Calculated properties

PET-OMAD-S+D3(BJ) (machine-learned potential) gives a neutral In self-interstitial (Inᵢ) in indium aluminum phosphide (InAl₆P₇) in I4̄m2 (28-atom supercell, referenced to the pure elements) an E_form of 3.24 eV.
BEEF-vdW gives Zr₁₂C₆AsP₂Se₃ in P6̄2m (remark: doubtful: it includes the strain energy of another functional's geometry) a mixing enthalpy with respect to P6̄m2 Zr₄C₂PSe and P6̄m2 Zr₄C₂AsSe of 2.805 meV/atom.
r²SCAN+D3(BJ)-ATM predicts that a (112̄0) slab of Nb₄AlGeC₂ in P6̄m2 (6.3-Å-thick slab) has an E_surf of 2.70 J/m2.
r²SCAN+SOC predicts that Mo₄C₃Si in Pmm2 has a mean density of states in a window of roughly ±0.4 eV centred on E_F of 0.348 states/eV per atom.
r²SCAN+SOC gives Bi on the Sn site (BiSn) (site 4 of 5) in ordered Sn₀.₄₃₇₅Ge₀.₁₂₅Si₀.₄₃₇₅ in P2 (1/14 substitution) a mean density of states in a window of roughly ±0.4 eV centred on E_F of 0.178 states/eV per atom.
PBEsol gives Pt on the Ni site (PtNi) in intermetallic Ni₂AgSn₄ in R3̄m (1/8 substitution) a mean density of states in a window of roughly ±0.4 eV centred on E_F of 0.372 states/eV per atom.
HSE06 predicts that Ga on the Mg site (GaMg) in rock-salt magnesia (dopant: Ga, 3.7%) (remark: doubtful) has a total magnetic moment per cell of 1 μ_B and a maximum local spin moment of 0.422 μ_B.
mBEEF predicts that Cu substituting for Ga in Sc3NiGa2Al3 in P31m (1 in 6) has a mean density of states in a window of roughly ±0.4 eV centred on E_F of 0.365 states/eV per atom.
r2SCAN gives titanium nickel nitride (Ti₆Ni₂N) in C2/m a mean density of states in a window of roughly ±0.2 eV centred on E_F of 0.792 states/eV per atom.
PBEsol+D3(BJ) gives a neutral H vacancy (site 2 of 2) in BaH4P2O8 in Pccn (60-atom cell) a total magnetic moment per cell of 1 μ_B and a maximum local spin moment of 0.402 μ_B.
r2SCAN predicts that the (100) surface of Sc2Cu2In in P4/mbm (3.6 Å film) has a vacuum work function of 3.44 eV.
r2SCAN predicts that a neutral vacancy on the Na sublattice (VNa) in sodium gold lead telluride (NaAuPbTe₂) in P1̄ (30-atom supercell, referenced to the pure elements) has an E_form of 2.50 eV.
HSE06 gives a (010) slab of In₄GaPAs₄ in Cm (6.3-Å-thick slab) an EA of 4.36 eV.
PBEsol predicts that the (010) surface of Mg4CuIn in C2/c (12.4 Å film) has an E_surf of 0.65 J/m2.
HSE06+D3 predicts that a 2D form of boron monoselenide (BSe) in Fmm2 (number of layers: 3) has an average distance from each atom to its closest neighbor of 1.893 Å, a separation of the outermost nuclei along the surface normal of 18.39 Å and a mean spacing of neighbouring layers of 7.414 Å.
LDA gives intermetallic Ba₅Sr₄Mg in P4/mmm (remark: doubtful: it includes the strain energy of another functional's geometry) a formation energy per atom of 0.05 eV atom⁻¹.